Calculated properties

We ran DFT (r2SCAN) on a nitrogen interstitial (N_{i}) in zircon-type YAsO4 (I4_1/amd, No. 141) and found that its ΔV on adding one N atom is 8.0 Å^3 and its net spin moment change of the simulation cell after inserting one nitrogen atom is 1 μB.
We ran DFT (r2SCAN) on interstitial N in Zr3SiO8 (I-42m) and found that its ΔV on adding one N atom is 10.6 Å^3 and its net spin moment change of the simulation cell after inserting one nitrogen atom is 1 μB.
We ran DFT (r2SCAN) on a nitrogen interstitial (N_{i}) in δ-SrSiO3 and found that its ΔV on adding one N atom is 15.3 Å^3 and its net spin moment change of the simulation cell after inserting one nitrogen atom is 1 μB.
We ran DFT (r2SCAN) on a nitrogen interstitial (N_{i}) in Cu5Mg (R32, No. 155) and found that its ΔV on adding one N atom is 8.8 Å^3 and its net spin moment change of the simulation cell after inserting one nitrogen atom is 0.00 μB.
When a nitrogen interstitial (N_{i}) in TiSiO4 (F-43m, No. 216) is calculated with DFT (r2SCAN) (remark: with one O atom pushed out of its site), the ΔV on adding one N atom is -17.2 Å^3.
When a nitrogen interstitial (N_{i}) in RuZnO4 (P2/c, No. 13) is calculated with DFT (r2SCAN), the ΔV on adding one N atom is 16.6 Å^3 and the net spin moment change of the simulation cell after inserting one nitrogen atom is 1 μB.
When interstitial nitrogen (N_{i}) in ordered In0.5Ga0.5N (Pmc2_1, No. 26) is calculated with DFT (r2SCAN), the ΔV on adding one N atom is 13.1 Å^3 and the net spin moment change of the simulation cell after inserting one nitrogen atom is 1.07 μB.
We ran DFT (r2SCAN) on interstitial N in Ba2LaO3 (Immm) and found that its ΔV on adding one N atom is 31.6 Å^3 and its net spin moment change of the simulation cell after inserting one nitrogen atom is 0.00 μB.
We ran DFT (r2SCAN) on a nitrogen interstitial (N_{i}) in ScCa2O3 (Immm, No. 71) and found that its ΔV on adding one N atom is 22.6 Å^3 and its net spin moment change of the simulation cell after inserting one nitrogen atom is 0.00 μB.
We ran DFT (r2SCAN) on a nitrogen interstitial (N_{i}) in Sr3YB3O9 (R-3, No. 148) and found that its ΔV on adding one N atom is 22.2 Å^3 and its net spin moment change of the simulation cell after inserting one nitrogen atom is 1 μB.
When a nitrogen interstitial (N_{i}) in Ni3Si2 (Cmcm, No. 63) is calculated with DFT (r2SCAN), the ΔV on adding one N atom is 12.6 Å^3 and the net spin moment change of the simulation cell after inserting one nitrogen atom is 0.59 μB.
We ran DFT (r2SCAN) on a nitrogen interstitial (N_{i}) in Nb3B2 (P4/mbm, No. 127) and found that its ΔV on adding one N atom is 7.1 Å^3 and its net spin moment change of the simulation cell after inserting one nitrogen atom is 0.00 μB.